| Compound | System | Method | Bader charge on a single O atom at 2.0 Å from the defect centre, the lower of 2 distinct values there [e] | O QTAIM charge (single atom, 2.0 Å from the defect centre, higher-valued of 2 site types there) [e] | Bader atomic charge at a single O site (distance to defect centre: 2.2 Å) [e] | Bader atomic charge at a single O site (distance to defect centre: 2.4 Å) [e] | Bader atomic charge at a single Hf site (distance to defect centre: 2.7 Å) [e] | Bader atomic charge at a single Hf site (distance to defect centre: 2.8 Å) [e] |
|---|---|---|---|---|---|---|---|---|
| monoclinic HfO2 | F–Zr defect pair (FO–ZrHf), +1 charge state, on the oxygen site with 3 hafnium neighbors between 2.04 and 2.14 Å | r²SCAN | -1.36 | -1.30 | -1.30 | -1.35 | 2.65 | 2.67 |